We ran PET-OMat-S (machine-learned potential) on WAs2 (C2/m) (+1.5% uniaxial strain along [100]) and found that its V/N is 17.5 Å3/atom.

When ordered Ga1.5Al0.5S3 (Cm, No. 8) is calculated with SevenNet-0 (machine-learned potential), the Hill shear modulus is 25.43 GPa, the VRH Young's modulus is 67.54 GPa, the ν (Hill average) is 0.328, the longitudinal wave velocity of the polycrystalline aggregate is 5.228 km s⁻¹, the transverse wave speed c_T in a polycrystalline solid is 2.647 km s⁻¹ and the Debye characteristic temperature from elastic data is 327.6 K.

We ran PBEsol on LiYAgP2 (Pmmm) (-2% uniaxial strain along [010]) and found that its V/N is 16.6 Å3/atom.

We ran r²SCAN on Sc5In2N7 (C2/m) (remark: doubtful: it includes the strain energy of another functional's geometry) and found that its E_f is -1.52 eV per atom.

We ran PBE on ordered In0.8Al0.2P (R3m, No. 160) and found that its effective mass of electrons is 0.07 m_0.

When GaSbSeTe2 (R3m, No. 160) is calculated with PBE+D3(BJ), the D(E) averaged from about 0.2 eV below to about 0.2 eV above E_F is 0.186 states/eV per atom.

When Al3Co6TaTi2 (Pmm2, No. 25) (biaxially strained by +1.5% in the (001) plane) is calculated with PBEsol, the D(E) averaged from about 0.4 eV below to about 0.4 eV above E_F is 0.753 states/eV per atom, the electron spin polarization in an energy window around E_F is 0.10 %, the maximum local spin moment is 0.341 μB, the total energy per atom referenced to zero strain is 4.411 meV/atom and the mean biaxial stress (tension positive) is 3.398 GPa.

We ran MACE-MPA-0 (machine-learned potential) on Ba3LaPb2 (Immm, No. 71) (remark: without LO-TO splitting) and found that its ω_max(Γ) is 81 cm^-1.

We ran RPBE on ordered Ge0.2Si0.8 (R3m, No. 160) and found that its calculated minimum direct band gap is 1.353 eV.

We ran PBE on F3MgN3Pt3 (Pm, No. 6) (biaxially strained by -1% in the (001) plane) and found that its largest Pt–ligand distance in the first coordination shell is 2.109 Å and its strain perpendicular to the (001) plane is 0.477 %.

When Hg8S5Se3 (P3m1) (-0.8% uniaxial strain along [0001]) is calculated with PBE, the calculated VBM–CBM gap is 0.00 eV.

We ran PBEsol on a two-dimensional (2D) nanosheet of Bi2SeTe2 (both in-plane lattice constants changed by -1%) and found that its total energy per atom referenced to zero strain is 1.600 meV/atom and its mean in-plane stress (σ_xx + σ_yy)/2 (negative in compression) is -0.810 N/m.

When Fe2Mn3Ni5 (P4/mmm, No. 123) (biaxially strained by -0.75% in the (001) plane) is calculated with MEAM (force field), the V/N is 11.7 Å3/atom.

When W2SO9 (Cmmm) is calculated with PBEsol (remark: doubtful), the D(E) averaged from about 0.4 eV below to about 0.4 eV above E_F is 0.145 states/eV per atom.

We ran PBEsol on As2PTlZn3 (P-6m2, No. 187) (biaxially strained by -1% in the (0001) plane) and found that its V/N is 20.8 Å3/atom.

We ran r²SCAN on indium monoselenide (I4/mcm, No. 140) (under uniaxial strain of -3% in the [001] direction) and found that its V/N is 27.9 Å3/atom.